Calculated properties

gaseous BCl3(PH3) was studied in PBE0-D3(BJ), where its B-Cl internuclear separation (center-ligand) equals 1.824 Å, its B-P internuclear separation (center-ligand) equals 1.991 Å, its q(B) of the central atom, IAO equals -0.06 e and its atoms-in-molecules (AIM) charge of the central B atom equals 1.87 e.

CH3NCCH2 adsorbed on Al/Ni-terminated NiAl(110) was studied in rev-vdW-DF2, where its longest carbon-nitrogen bond length in the adsorbate equals 1.47 Å.